[r2SCAN molecular dynamics] bare cubic TaN(100), recoil ejection of Ta from the surface, one trajectory with 9.477 eV imparted along the outward normal to Ta lying 0.35 Å below the uppermost atom and held to the surface by 5 Ta-N bonds, 0.77 nm² surface cell at 0 K: sphere-integrated magnetic moment on the Ta after 204.48 fs = 2.16 μ_B, sphere-integrated magnetic moment on the Ta after 269.04 fs = 2.14 μ_B